Calculated properties

- SnCs₂BrI₃ [No. 71]: HLE16 hole mass (harmonic mean over directions) 0.251 m_e
- ordered Mg₀.₄Zn₀.₆Se [No. 160]: PBEsol hole mass (harmonic mean over directions) 0.326 m_e, shear modulus (Hill average) 21.06 GPa, Young's modulus (Hill average) 56.23 GPa, elastic constant C11 91.54 GPa, elastic constant C12 41.30 GPa
- GeSi4C5 [Imm2]: PBEsol (remark: doubtful) hole mass (harmonic mean over directions) 0.537 m_e
- Ti₂HfSiO₈ [No. 35]: r²SCAN hole mass (harmonic mean over directions) 2.186 m_e
- InScSb₂S₆ [No. 160]: r2SCAN+rVV10 hole mass (harmonic mean over directions) 0.675 m_e
- NaLaTi2O6 [C2/m]: r²SCAN hole mass (harmonic mean over directions) 2.268 m_e
- CuCsSe [No. 63]: AM05 (remark: doubtful: it relaxed to a cell whose proportions differ from the given one's by over 8%) hole mass (harmonic mean over directions) 0.945 m_e
- GaY₂Lu₂N₅ [No. 166]: r²SCAN hole mass (harmonic mean over directions) 0.495 m_e
- Sc₂Si₂Se₇ [No. 12]: r²SCAN hole mass (harmonic mean over directions) 0.540 m_e
- CdPbCaO₂Cl₂ [No. 8]: PBEsol (remark: doubtful) hole mass (harmonic mean over directions) 0.955 m_e
- AlAsS₃Se [No. 1]: LDA hole mass (harmonic mean over directions) 0.853 m_e
- beta-Co2As2O7 [C2/m]: optB88-vdW+U (remark: doubtful) hole mass (harmonic mean over directions) 1.720 m_e
- Sc₂GeSe₄ [No. 12]: PBEsol hole mass (harmonic mean over directions) 0.510 m_e, shear modulus (Hill average) 28.04 GPa, Young's modulus (Hill average) 71.15 GPa, Poisson's ratio (Hill average) 0.269, longitudinal speed of sound in a polycrystal 4.297 km/s
- ordered Cs₀.₅Na₀.₅I [No. 129]: MS0 hole mass (harmonic mean over directions) 0.999 m_e
- ScBr₂I [No. 12]: vdW-DF2 hole mass (harmonic mean over directions) 0.788 m_e
- Cu₃YLa₂O₆ [No. 12]: PBEsol (remark: doubtful) hole mass (harmonic mean over directions) 1.905 m_e
- AgGaSTe [I212121]: PBEsol (remark: doubtful) hole mass (harmonic mean over directions) 0.169 m_e
- RbCsTe [No. 216]: LDA hole mass (harmonic mean over directions) 1.989 m_e
- ordered AcLuTe₂.₅S₀.₅ [No. 8]: r²SCAN hole mass (harmonic mean over directions) 0.417 m_e, energy of mixing from AcLuS3 and AcLuTe3 in the Cmcm structure 52.38 meV/atom
- ZnBe₄Se₅ [No. 119]: r²SCAN hole mass (harmonic mean over directions) 0.410 m_e
- Cd₂SrF₆ [No. 162]: r2SCAN+D3(BJ) hole mass (harmonic mean over directions) 3.609 m_e
- PbAl₂Br₆ [No. 146]: rVV10 hole mass (harmonic mean over directions) 1.197 m_e, shear modulus (Hill average) 5.72 GPa, Young's modulus (Hill average) 14.88 GPa, elastic constant C11 23.73 GPa, elastic constant C12 8.57 GPa
- ordered ZnS₀.₂₅Se₀.₂₅Te₀.₅ [No. 156]: LDA hole mass (harmonic mean over directions) 0.224 m_e
- ordered AlP₀.₂₅As₀.₂₅Sb₀.₅ [No. 82]: r²SCAN hole mass (harmonic mean over directions) 0.301 m_e